DFT results

| compound | space group | system | theory | remark | electron affinity (EA) [eV] |
|---|---|---|---|---|---|
| ordered ZnS₀.₂Te₀.₈ | Imm2 | (100) facet, t_film = 6.3 Å | vdW-DF2 | - | 4.0 |
| Hf₂Se₅SnTe | Cm | sheet, number of layers: 1 | HSE06+D3 | doubtful | 5.3 |
| CdK₂SiTe₄ | - | (100) film, ~13 Å thick, indexed on the ordered crystal's axes, outermost Te replaced by Se | DFT (PBEsol) | - | 3.7 |
| BSe | R3m | sheet, 4 layers thick | rVV10 | doubtful | 3.4 |